Simulation summary

With mBEEF, we obtain for LaMn2GeSi (I4mm, tetragonal) (no spin) a DOS within ~0.4 eV of EF of 1.218 states/eV per atom.
With HSE06+D3(BJ), we obtain for AuInF5 (P4/n) (remark: doubtful: differences from other cells or methods may come from unequal k-meshes, smearings or other settings) a DOS within ~0.4 eV of EF of 0.084 states/eV per atom.
Calculations on As10Te3 (R-3m, rhombohedral) (at 1.5 GPa) with r²SCAN+D3(BJ) yield a DOS within ~0.4 eV of EF of 0.187 states/eV per atom.
Calculations on D024 TiPt3 (+1.12% shear strain between [0001] and [11-20]) with optPBE-vdW yield a DOS within ~0.4 eV of EF of 0.605 states/eV per atom.
Calculations on Al3P2As (C2/m, monoclinic) (C2/m order) with BEEF-vdW yield a DOS within ~0.4 eV of EF of 0.325 states/eV per atom and a total energy with respect to the Immm-ordered phase of -0.069 meV/atom.
With GGA-PBEsol, we obtain for Zr3Bi2As (Cmcm, orthorhombic) a DOS within ~0.4 eV of EF of 0.554 states/eV per atom, a Voigt–Reuss–Hill shear modulus of 65.88 GPa, a VRH Young's modulus of 163.9 GPa, a Poisson's ratio (Voigt–Reuss–Hill average) of 0.244, a longitudinal wave velocity of the polycrystalline aggregate of 4.547 km/s and a polycrystalline shear wave velocity of 2.646 km/s.
With SCAN+rVV10, we obtain for BaMg2LaFe (P4/mmm, tetragonal) (Pmmm order) a DOS within ~0.4 eV of EF of 0.810 states/eV per atom.
Calculations on Ta2MoCo9 (R3m) with LDA yield a DOS within ~0.4 eV of EF of 0.978 states/eV per atom.